| Crystal | Space group | System | Theory | Remark | Result |
|---|---|---|---|---|---|
| U2PtC2 | I4/mmm | neutral Pt vacancy, 25-atom cell | DFT (r2SCAN) | - | density of states within about 0.4 eV of the Fermi level 1.101 states/eV per atom; spin polarisation near the Fermi level 63.76 %; net spin moment of the cell 15.82 μB; largest spin moment on one atom 1.329 μB |
| orthorhombic ordered Sc0.5Al0.5N | #26 | neutral nitrogen vacancy (V_N) (4-fold site), 32-atom simulation cell, with respect to the elemental phases | DFT (r2SCAN) | doubtful: it includes the strain energy of another functional's geometry | formation energy 4.51 eV |